First-principles data

formula, symmetry, functional, remark, formation energy [eV/atom]
Ca2Bi3, "C2/m, no. 12", DFT (PBEsol), -, -0.66
MgPdGa, P-62m, DFT-LDA, doubtful: it includes the strain energy of another functional's geometry, -0.61
Sc6Ni3PtCu6, "P-6, no. 174", DFT (PBEsol), -, -0.38
ScGaAl8N10, "C2/m, no. 12", DFT (PBEsol), -, -1.32
Hf3TiW4As8, "Cm, no. 8", r2SCAN meta-GGA, -, -0.52
IrAl3, "P63/mmc, no. 194", PET-OMat-S (machine-learned potential), -, -0.68
TiMn2S6, "C2/m, no. 12", TM, doubtful: it includes the strain energy of another functional's geometry, -0.93
Zn4SSePo2, I-42m, HSE06 hybrid DFT, doubtful: it includes the strain energy of another functional's geometry, -0.57
WPtAu, "P4/nmm, no. 129", r2SCAN meta-GGA, -, -0.12
CaPuO4, "R-3m, no. 166", SevenNet-l3i5 (machine-learned potential), -, -2.83
Rb3KZn2Sn2, "Pm, no. 6", r2SCAN meta-GGA, -, -0.24
VWMoPd, "I4mm, no. 107", HSE06 hybrid DFT, -, -0.07
Mg6LaCu2, "P4/mmm, no. 123", HSE06 hybrid DFT, doubtful: it includes the strain energy of another functional's geometry, -0.09
ZrPd2O6, "P-31m, no. 162", r²SCAN+D3(BJ), -, -1.52
Nb4Se7S, "P3m1, no. 156", r²SCAN+rVV10, -, -1.00
Fe8Pt4NiPd, "Amm2, no. 38", r²SCAN-L, doubtful: it includes the strain energy of another functional's geometry, -0.04